Simulation summary

PBE+D3(BJ) run on Ge3Se2S4 in P-1 (remark: doubtful: the gap is so narrow that the bands may be inverted) finished: reciprocal of the direction-averaged inverse hole effective mass = 0.609 m_e
WC run on TiLi8O6 in R-3, #148, 9 GPa finished: reciprocal of the direction-averaged inverse hole effective mass = 1.166 m_e
DFT (LDA) run on tricalcium diphosphide in P-3m1, #164, under uniaxial strain of +2% in the [11-20] direction, other dimensions fixed finished: reciprocal of the direction-averaged inverse hole effective mass = 0.397 m_e, E_strain = 2.741 meV per atom, uniaxial stress (tension positive) = 1.786 GPa
r2SCAN+rVV10 run on ordered Sn0.75Ge0.25Se in Pm, #6, biaxially strained by -1% in the (001) plane finished: reciprocal of the direction-averaged inverse hole effective mass = 0.256 m_e, E_strain = 1.537 meV per atom, mean in-plane stress (negative in compression) = -0.871 GPa
DFT (r2SCAN) run on ZrSi2O6 in C222, #21, under biaxial strain of +3.6% in the (001) plane, other dimensions fixed (remark: doubtful) finished: reciprocal of the direction-averaged inverse hole effective mass = 2.615 m_e
DFT (PBEsol) run on LuYO3 in P3m1 finished: reciprocal of the direction-averaged inverse hole effective mass = 0.800 m_e, Hill-averaged shear modulus GH = 50.08 GPa, Hill Young's modulus EH = 136.0 GPa, single-crystal elastic constant C11 = 272.3 GPa, single-crystal elastic constant C12 = 159.7 GPa
DFT (PBEsol) run on TiZr2GeO8 in Cm, #8, 5 GPa (remark: doubtful) finished: reciprocal of the direction-averaged inverse hole effective mass = 8.255 m_e
DFT (LDA) run on PbPS3 in P21/c, on the lattice of PbPSe3 finished: reciprocal of the direction-averaged inverse hole effective mass = 2.016 m_e
rev-vdW-DF2 run on AlB5N6 in Amm2, #38, 4.5 GPa (remark: doubtful) finished: reciprocal of the direction-averaged inverse hole effective mass = 1.138 m_e
DFT (PBE) run on magnesium orthogermanate in P-3m1, #164, biaxially strained by -0.5% in the (0001) plane (remark: doubtful) finished: reciprocal of the direction-averaged inverse hole effective mass = 5.001 m_e
DFT (PBEsol) run on AlInYN3 in C2/m, #12 finished: reciprocal of the direction-averaged inverse hole effective mass = 0.600 m_e
PBE+D3(BJ) run on In4Se3S in P3m1, +1.5% biaxial strain in the (0001) plane, other dimensions held (remark: doubtful: the gap is so narrow that the bands may be inverted) finished: reciprocal of the direction-averaged inverse hole effective mass = 0.110 m_e
DFT (PBEsol) run on ordered Sn0.2Si0.8C in Cm, #8, ε_[010] = +0.5%, uniaxial finished: reciprocal of the direction-averaged inverse hole effective mass = 0.625 m_e, E_strain = 0.321 meV per atom, uniaxial stress (tension positive) = 1.873 GPa
SCAN run on HfLi8O6 in R-3, #148 finished: reciprocal of the direction-averaged inverse hole effective mass = 1.284 m_e
DFT (PBE) run on cubic barium zirconium oxide in Pm-3m, #221, ε_[001] = +1.5%, uniaxial (remark: doubtful) finished: reciprocal of the direction-averaged inverse hole effective mass = 1.276 m_e
PW91 run on Al2Sc5N7 in R-3m, #166 finished: reciprocal of the direction-averaged inverse hole effective mass = 0.424 m_e